Calculated properties

When PdNb<sub>2</sub>Ta<sub>2</sub> (I4/mmm) is calculated with DFT-r2SCAN, the net spin moment is 0.00 μB/atom. When Mn<sub>8</sub>La<sub>18</sub>GeSb<sub>36</sub> (C2) is calculated with DFT-r2SCAN, the net spin moment is 0.00 μB/atom. We ran r2SCAN+rVV10 on PbY<sub>4</sub>S<sub>2</sub> (Cmcm) and found that its net spin moment is 0.00 μB/atom. When gadolinium diiodide (P6<sub>3</sub>/mmc) is calculated with r2SCAN+rVV10 (remark: the magnetic order is undecided), the net spin moment is 0.00 μB/atom. When GdI2 (P63/mmc) is measured, the saturation moment per atom is 2.44 μB (bulk). When TmSm<sub>2</sub>Si<sub>2</sub> (P4/mbm) is calculated with DFT-r2SCAN (remark: 4f moments left out; the magnetic order is undecided), the net spin moment is 0.09 μB/atom. We ran DFT-r2SCAN on Sc3As2 (Pnma) (remark: the magnetic order is undecided) and found that its net spin moment is 0.17 μB/atom. We ran r2SCAN+rVV10 on Bi<sub>8</sub>K<sub>2</sub>Se<sub>13</sub> (C2/m) and found that its net spin moment is 0.00 μB/atom. When Al<sub>3</sub>TaZr<sub>4</sub> (I4/mcm) is calculated with DFT-PBEsol, the net spin moment is 0.00 μB/atom. When Hf<sub>2</sub>C (Fd-3m) is calculated with DFT-r2SCAN, the net spin moment is 0.00 μB/atom. We ran r2SCAN+rVV10 on Y<sub>3</sub>Te<sub>4</sub> (Pbam) and found that its net spin moment is 0.00 μB/atom. When EuErTe2 (R-3m) is calculated with r2SCAN+rVV10 (remark: 4f moments left out; the magnetic order is undecided), the net spin moment is 0.00 μB/atom. We ran r2SCANh on Ag16Cu8SbP7S32 (I-4) and found that its net spin moment is 0.00 μB/atom. When NiPt<sub>2</sub>Si (Pnma) is calculated with DFT-r2SCAN, the net spin moment is 0.00 μB/atom. When CuMg3O4 (Pm-3m) is calculated with DFT-r2SCAN (remark: the magnetic order is undecided), the net spin moment is 0.00 μB/atom. We ran r2SCAN+rVV10 on fluorite-type PtGa2 (Fm-3m) and found that its net spin moment is 0.00 μB/atom. When Th<sub>4</sub>PtTe<sub>4</sub> (C2/m) is calculated with DFT-r2SCAN, the net spin moment is 0.00 μB/atom.